Calculated properties

crystal; case; method; relative energy E_rel (reference: Cmcm structure) [meV/atom]
rock-salt PbSe; R3m before relaxation; rVV10; -52.39